Computed values

With r2SCAN, we obtain for tetragonal copper nitroprusside (FeCuC₅N₆O) (-1.2% (001) biaxial strain) a maximum local spin moment of 0.723 μB, a strain energy of 3.259 meV per atom and an average in-plane stress (tensile positive) of -2.291 GPa.
Calculations on tetragonal CGe₂Si₅ (I4̄2m, No. 121) with r2SCAN yield a cell volume per atom of 17.7 Å^3/atom.
Calculations on trigonal CeZrPd₂Sb₂ (P3̄m1, No. 164) with r2SCAN (remark: not the ground state; doubtful) yield a cell volume per atom of 22.1 Å^3/atom.
With PBEsol, we obtain for hexagonal LaTaSi₃ (P6₃/mmc, No. 194) an electronic density of states near the Fermi level (within about 0.2 eV) of 0.436 states/eV per atom, a polycrystalline shear modulus in the Voigt-Reuss-Hill approximation of 85.94 GPa, a Hill-averaged Young's modulus of 211.0 GPa, an elastic stiffness constant C11 of 252.2 GPa, an elastic stiffness constant C12 of 82.63 GPa and an elastic stiffness constant C13 of 65.92 GPa.
Calculations on orthorhombic Pd₄Cu₂InSn (Cmmm, No. 65) with LAK yield an electronic density of states near the Fermi level (within about 0.4 eV) of 0.307 states/eV per atom.
With r2SCAN+D3(BJ)-ATM, we obtain for tetragonal BaSr₃Pd (I4mm, No. 107) an electronic density of states near the Fermi level (within about 0.2 eV) of 0.657 states/eV per atom.
With PBEsol, we obtain for Al3PAsSb (P3m1) (+0.8% biaxial strain in the (11-20) plane) a cell volume per atom of 24.3 Å^3/atom.
With SevenNet-0 (machine-learned potential), we obtain for tetragonal ordered Ti₀.₅Zr₀.₅Zn (P4/mmm, No. 123) a cell volume per atom of 17.1 Å^3/atom.
With PBEsol, we obtain for monoclinic Au₃Sn₆BiSb₂ (C2/m, No. 12) an electronic density of states near the Fermi level (within about 0.4 eV) of 0.473 states/eV per atom, a largest normal-mode wavenumber at the simulation cell's Brillouin-zone center of 129.2 cm⁻¹ and a mixing enthalpy with respect to R3̄m AuSn₂Sb and R3̄m AuSn₂Bi of 0.808 meV per atom.
With PBEsol, we obtain for tetragonal Rh₃Al (I4/mmm, No. 139) (at the lattice parameters of Ag₃Al) an electronic density of states near the Fermi level (within about 0.2 eV) of 1.253 states/eV per atom, a mean carrier speed at the Fermi energy of 1.839 10⁵ m/s, a directionally averaged bare plasma frequency of 2.504 eV, a free-carrier plasma energy in the ab plane of 2.606 eV, a c-axis unscreened plasma energy of 2.287 eV and a directionally averaged resistivity–mean free path product of 16.72 10⁻¹⁶ Ω m².
Calculations on monoclinic Ga₅N₄Sb (Cm, No. 8) with MACE-MPA-0 (machine-learned potential) yield a cell volume per atom of 14.3 Å^3/atom.
Calculations on orthorhombic Cu₂MnSiSe₄ (Fmm2, No. 42) with r2SCAN yield a total magnetic moment per atom of 0.00 μB/atom.
Calculations on trigonal Sc₂GaAl₃N₆ (P3m1, No. 156) with r2SCAN yield an E_form of -1.41 eV/atom.
With PBEsol, we obtain for tetragonal RbK₂ReO₄ (I4̄, No. 82) (under 15 GPa pressure) a static dielectric constant κ of 6.4.
With r2SCAN, we obtain for monoclinic Pb₃S₂Cl₂ (C2/m, No. 12) a mean bond length at the Cl site for 4-fold coordination of 3.073 Å.
With RS-DDH, we obtain for rhombohedral CsO₃Cl (R3m, No. 160) a calculated smallest valence-to-conduction band gap at the same k-point of 9.108 eV.
With PBEsol, we obtain for trigonal PbMgSnS₃ (P3m1, No. 156) (remark: without LO-TO splitting) a highest Γ-point phonon frequency of 275 cm⁻¹.
With HSEsol, we obtain for rhombohedral CuAlSn₂O₆ (R3, No. 146) (under 8 GPa pressure) a cell volume per atom of 10.2 Å^3/atom.
Calculations on tetragonal Ra₂SeF₂ (I4/mmm, No. 139) with PET-MAD-S 1.6 (machine-learned potential) yield an E_form of -3.25 eV/atom.
With AM05, we obtain for tetragonal CuInSiTe₄ (I4̄, No. 82) a calculated Eg of 1.03 eV.
Calculations on trigonal BiTeF (P3m1, No. 156) with vdW-DF-cx yield a bulk modulus B of 39 GPa.
Calculations on Be2GeSiP4 (I-4) with PBEsol yield an electron effective mass m* of 0.32 m_e.
Calculations on cubic In₄Co₄BiSb₃ (P4̄3m, No. 215) (uniaxial strain ε = -1% along [110]) with PET-OMat-S (machine-learned potential) yield a cell volume per atom of 20.3 Å^3/atom.
Calculations on trigonal Hf₂TaSe₂Te₄ (P3m1, No. 156) with rVV10 yield an E_form of -0.74 eV/atom.